Calculated properties

a shorted capacitor of polar (Pca21) HfO2 (001) between Ti-ended TiN(111) electrodes, 10 cation planes thick, rock-salt TiN strained to fit the film, abrupt single-domain model, polarization counted from cubic fluorite by r2SCAN+rVV10 (remark: not checked against measurements) => minimum in-plane principal strain applied to the electrode to match the film (positive for tension) 0.7 %, first principal strain ε1 of the electrode lattice-matched to the film (tension positive) 1.0 %
(0001)-oriented wurtzite-type ZnO between Mo-terminated MoN(0001) electrodes at zero bias, 8 cation planes thick, NiAs-type MoN strained to fit the film, single domain by r2SCAN+rVV10 (remark: not checked against measurements) => minimum in-plane principal strain applied to the electrode to match the film (positive for tension) -2.0 %, first principal strain ε1 of the electrode lattice-matched to the film (tension positive) -2.0 %